Computed values

CaLu3AlSiO9 [#14] | r2SCAN | density: 6.53 g/cm³ | energy above competing phases: 24 meV/atom | cohesive energy: 6.83 eV/atom
KLaAl4Si4 [#164] | r2SCAN | density: 2.87 g/cm³ | energy above competing phases: 2 meV/atom | cohesive energy: 4.07 eV/atom | states at Fermi level: 0.19 per eV per atom